Task: estimate the r2SCAN meta-GGA result for La<sub>3</sub>Bi<sub>2</sub>Ga<sub>3</sub>O<sub>12</sub> (I4<sub>1</sub>/acd, #142).
Answer: magnetic moment 0.00 μB/atom

Task: estimate the HSE06 hybrid DFT result for Li<sub>2</sub>MgO<sub>2</sub> (Ibca, #73).
Answer: theoretical E<sub>g</sub>^dir 5.62 eV

Task: estimate the r2SCAN meta-GGA result for the (010) face of gasparite-(La) (lanthanum orthoarsenate).
Answer: E<sub>surf</sub> 0.63 J/m²

Task: estimate the r2SCAN+rVV10 result for Ac<sub>6</sub>WO<sub>12</sub> (R-3, #148).
Answer: volume per atom 17.5 Å³/atom

Task: estimate the r2SCAN meta-GGA result for the (100) face of Ti<sub>3</sub>Ir<sub>2</sub>SnO (Fd-3m, #227).
Answer: E<sub>vac</sub> − E<sub>F</sub> 3.32 eV

Task: estimate the HSE06 hybrid DFT result for Li<sub>2</sub>GdScNb<sub>20</sub>O<sub>32</sub> (P1, #1) (remark: the magnetic order is undecided).
Answer: maximum local magnetic moment 6.88 μB and net magnetization 0.11 T

Task: estimate the DFT (PBEsol) result for BaBe13 (Fm-3c).
Answer: volume per atom 10.4 Å³/atom

Task: estimate the r2SCAN meta-GGA result for the (101) face of Bi<sub>2</sub>O<sub>2</sub>(SO<sub>4</sub>) (C2/c, #15).
Answer: E<sub>surf</sub> 0.47 J/m²